| formula | symmetry | system | theory | remark | result |
|---|---|---|---|---|---|
| hydrogenated amorphous silicon nitride (SiN:H) with 20% H (modelled as Si44N62H26) | - | one CO molecule, at one cell's lowest site, centred 2.99 Å from the nearest atom of the undisturbed glass, closest contact C to H 2.55 Å | PBE0-D3(BJ) on r²SCAN+rVV10 geometries | not checked against measurements; the glass is a bond-switching model; for the intact gas, which may also react with the glass | E(host + dissolved gas) − E(host) − E(free gas) -0.49 eV |
| tungsten (W) | Im-3m, no. 229 | random substitution of tungsten by phosphorus, 3.0 per 100 lattice sites | PBEsol | - | atomic RMSD from ideal lattice sites 0.02 Å; largest principal strain against the perfect crystal at equal volume (in any cell, uncertain by up to 2 points) 0.1 % |